DFT results

Q: What does r²SCAN give for Al1 Ba12 Cu6 in Im-3 (remark: metallic, and in good metals electrons carry most of the heat)?
A: The B/G is 1.50, the speed of longitudinal sound waves is 2.40 km s⁻¹, the speed of sound (transverse waves) is 1.42 km s⁻¹, the average sound velocity is 1.58 km s⁻¹, the Debye temp. is 138 K and the minimum phonon thermal conductivity is 0.25 W m⁻¹ K⁻¹.

Q: What does r²SCAN give for Pt2Cu3Zn3 in Pmmm (remark: metallic, and in good metals electrons carry most of the heat)?
A: The B/G is 2.95, the speed of longitudinal sound waves is 4.51 km s⁻¹, the speed of sound (transverse waves) is 2.18 km s⁻¹, the average sound velocity is 2.45 km s⁻¹, the Debye temp. is 309 K and the minimum phonon thermal conductivity is 0.89 W m⁻¹ K⁻¹.

Task: estimate the r2SCAN+U result for Ba2 Ni3 O8 in C2/m.
Answer: B/G 3.00, speed of longitudinal sound waves 5.55 km s⁻¹, speed of sound (transverse waves) 2.67 km s⁻¹, average sound velocity 3.00 km s⁻¹, Debye temp. 379 K and minimum phonon thermal conductivity 1.1 W m⁻¹ K⁻¹

Task: estimate the r2SCAN+rVV10 result for Ge1 Te1 Ti1 in P4/nmm (remark: metallic, and in good metals electrons carry most of the heat).
Answer: B/G 1.27, speed of longitudinal sound waves 4.01 km s⁻¹, speed of sound (transverse waves) 2.48 km s⁻¹, average sound velocity 2.74 km s⁻¹, Debye temp. 297 K and minimum phonon thermal conductivity 0.66 W m⁻¹ K⁻¹

Q: What does r²SCAN give for O12 Re1 Sc6 in R-3?
A: The B/G is 2.49, the speed of longitudinal sound waves is 7.40 km s⁻¹, the speed of sound (transverse waves) is 3.79 km s⁻¹, the average sound velocity is 4.24 km s⁻¹, the Debye temp. is 563 K and the minimum phonon thermal conductivity is 1.7 W m⁻¹ K⁻¹.

Q: What does r²SCAN give for Co1 H6 K2 Li1 in P-3m1?
A: The B/G is 1.50, the speed of longitudinal sound waves is 4.37 km s⁻¹, the speed of sound (transverse waves) is 2.60 km s⁻¹, the average sound velocity is 2.88 km s⁻¹, the Debye temp. is 368 K and the minimum phonon thermal conductivity is 0.98 W m⁻¹ K⁻¹.

Task: estimate the r²SCAN result for Ga1 Zn4 in C2/m (remark: metallic, and in good metals electrons carry most of the heat).
Answer: B/G 2.93, speed of longitudinal sound waves 3.84 km s⁻¹, speed of sound (transverse waves) 1.86 km s⁻¹, average sound velocity 2.09 km s⁻¹, Debye temp. 250 K and minimum phonon thermal conductivity 0.68 W m⁻¹ K⁻¹

Q: What does r²SCAN give for Cu2 Ge1 in P4/nmm (remark: metallic, and in good metals electrons carry most of the heat)?
A: The B/G is 4.42, the speed of longitudinal sound waves is 4.42 km s⁻¹, the speed of sound (transverse waves) is 1.84 km s⁻¹, the average sound velocity is 2.08 km s⁻¹, the Debye temp. is 260 K and the minimum phonon thermal conductivity is 0.79 W m⁻¹ K⁻¹.